Simulation summary

Formula & Symmetry & System & Functional & Result \\
\hline
CdSnBi2 & P4/mmm & - & r2SCAN & N(E) within ~0.2 eV of EF 0.506 states/eV per atom; average electron speed at the Fermi level 8.398 10⁵ m/s \\
tetragonal NbSiSe & P4/nmm, #129 & +1.6% biaxial strain in the (001) plane, other dimensions held & HSE06+D3(BJ) & N(E) within ~0.2 eV of EF 0.280 states/eV per atom \\
Al2Te5 & C2/m & - & r2SCAN & N(E) within ~0.2 eV of EF 0.463 states/eV per atom \\
orthorhombic Ta4VPd & Amm2, #38 & +2% uniaxial strain along [100] & PBEsol & N(E) within ~0.2 eV of EF 0.940 states/eV per atom; energy relative to the unstrained structure 2.935 meV/atom; σ_uniaxial (tensile > 0) 2.891 GPa \\
hexagonal Au5Cd & P-62m, #189 & on the lattice of Au5Zn & PBEsol & N(E) within ~0.2 eV of EF 0.273 states/eV per atom \\
orthorhombic Ti3Sn & - & +3.38% shear strain between [100] and [010] & LDA & N(E) within ~0.2 eV of EF 1.057 states/eV per atom \\
tetragonal NbW6Mo & P4/mmm, #123 & - & PBEsol & N(E) within ~0.2 eV of EF 0.391 states/eV per atom \\
tetragonal KYNb2O6 & I-42m, #121 & - & LDA & N(E) within ~0.2 eV of EF 0.382 states/eV per atom \\
CaFe2Si2 & I4/mmm & -3% uniaxial strain along [001] & r2SCAN & N(E) within ~0.2 eV of EF 0.457 states/eV per atom; spin polarization near EF 28.80 %; largest local magnetic moment (spin contribution) 2.258 Bohr magnetons \\
rhombohedral Ga5N2PAs2 & R3m, #160 & - & PBEsol & N(E) within ~0.2 eV of EF 0.055 states/eV per atom \\
monoclinic Y2Al3Si2 & C2/m, #12 & -3.6% biaxial strain in the (100) plane & mBEEF & N(E) within ~0.2 eV of EF 0.271 states/eV per atom \\
rhombohedral Ca2Au3P & R-3m, #166 & on the lattice of Ca2Rh3P & PBEsol+SOC & N(E) within ~0.2 eV of EF 0.350 states/eV per atom \\